First-principles data

r2SCAN+rVV10 gives the (001) surface of SeS (P1) (ending in half a plane of Se over S, S, Se and Se and, on the other side, ending in half a plane of Se over S, Se and Se) an average surface energy of 0.28 J/m^2, an energy of occupied surface states above the valence band maximum of 0.15 eV and a mean tensile surface stress averaged over in-plane directions of 0.0 N/m.
DFT-r2SCAN gives Au₂AgMg₃Y₃(0001) surface (P6̄2m) (Mg₃Au₂ termination above Y₃Ag and, on the other side, Y₃Ag termination above Mg₃Au₂) an average surface energy of 1.11 J/m^2 and a mean tensile surface stress averaged over in-plane directions of 1.0 N/m.
DFT-r2SCAN gives Au₂AgCuMg₂Sc₂(1 0 1) surface (P4̄m2) (half a layer of CuAg termination above 2 Sc and, on the other side, half a layer of CuAg termination above 2 Mg) an average surface energy of 1.26 J/m^2 and a mean tensile surface stress averaged over in-plane directions of 1.3 N/m.
DFT-r2SCAN gives B2 ZnTm(1 1 1) surface (Tm termination above Zn and, on the other side, Zn termination above Tm) an average surface energy of 1.44 J/m^2 and a mean tensile surface stress averaged over in-plane directions of 1.0 N/m.